Computed values

compound	symmetry	functional	result
Cs2MoBrCl5	I4mm	r²SCAN+U+rVV10 shifted to the HSE06 gap	n_o(589 nm) 2.07; refractive index at 589 nm for light polarized along c 1.94
α-CrF4	P42/mnm	r²SCAN+U+rVV10 shifted to the HSE06 gap	n_o(589 nm) 1.78; refractive index at 589 nm for light polarized along c 1.59
orthorhombic Sr2MgBiSb	Cmc2_1	r²SCAN shifted to the HSE06 gap with spin–orbit coupling	refractive index n_a at 589 nm 4.13; index of refraction along b at a wavelength of 589 nm 4.13; refractive index at 589 nm for light polarized along c 3.98
rhombohedral TlPrIn2I6	R3	r²SCAN+rVV10 shifted to the HSE06 gap	n_o(589 nm) 2.46; refractive index at 589 nm for light polarized along c 2.34
triclinic CuC4NH3I	P-1	r²SCAN+rVV10 shifted to the HSE06 gap	index of refraction at 589 nm along a principal axis tilted 9° from a 2.26; principal refractive index at 589 nm (22° from b) 2.43; refractive index at 589 nm for light polarized nearly perpendicular to the ab plane 2.56
rhombohedral CsLiGa2H8	R-3	r²SCAN shifted to the HSE06 gap	n_o(589 nm) 1.70; refractive index at 589 nm for light polarized along c 1.69
tetragonal Ra2NiF6	I4/mmm	r²SCAN+U shifted to the HSE06 gap	n_o(589 nm) 1.62; refractive index at 589 nm for light polarized along c 1.61
triclinic Pb2Se5	P1	r²SCAN+rVV10 shifted to the HSE06 gap	principal refractive index at 589 nm (45° from b) 3.58; index of refraction at 589 nm along a principal axis tilted 15° from a 4.63; refractive index (589 nm, 39° from c) 4.83
tetragonal Cs2PdCl2F4	I4/mmm	r²SCAN shifted to the HSE06 gap	n_o(589 nm) 1.73; refractive index at 589 nm for light polarized along c 2.13
orthorhombic Ba2PoF8	Imm2	r²SCAN shifted to the HSE06 gap with spin–orbit coupling	refractive index n_a at 589 nm 1.73; index of refraction along b at a wavelength of 589 nm 1.76; refractive index at 589 nm for light polarized along c 1.68
rhombohedral ZIS (ZnIn2S4)	R3m	r²SCAN+rVV10 shifted to the HSE06 gap	n_o(589 nm) 2.67; refractive index at 589 nm for light polarized along c 3.08
rhombohedral CaY2SnO6	R3	r²SCAN shifted to the HSE06 gap	n_o(589 nm) 1.93; refractive index at 589 nm for light polarized along c 1.89
orthorhombic Ba2SrTe3	Immm	r²SCAN shifted to the HSE06 gap with spin–orbit coupling	refractive index n_a at 589 nm 2.54; index of refraction along b at a wavelength of 589 nm 2.54; refractive index at 589 nm for light polarized along c 2.55
trigonal TlFeW2O8	P-3m1	r²SCAN+U shifted to the HSE06 gap	n_o(589 nm) 1.99; refractive index at 589 nm for light polarized along c 2.02
tetragonal BaPtBr4	I-4m2	r²SCAN+rVV10 shifted to the HSE06 gap	n_o(589 nm) 2.04; refractive index at 589 nm for light polarized along c 1.77
rhombohedral NaLiPb2Cl6	R3	r²SCAN+rVV10 shifted to the HSE06 gap	n_o(589 nm) 1.99; refractive index at 589 nm for light polarized along c 1.96